According to DFT (PBEsol), Pu4O4I3Cl (I4mm) has a largest spin moment on one atom of 4.284 μB.
At the DFT (PBEsol) level, Tl₂MoNaF₆ (Fm3̄m) shows a largest spin moment on one atom of 1.880 μB.
At the HSE06 hybrid DFT level, a freestanding sheet of Mn₂CdBr₆ (C2/m) (1-layer) shows a largest spin moment on one atom of 4.569 μB.
According to r²SCAN+rVV10, neutral H at an interstitial site in MoNiF₆ (R3̄) (32-atom supercell) (remark: doubtful: the result may have an error that comes from the set-up or the analysis) has a largest spin moment on one atom of 1.725 μB.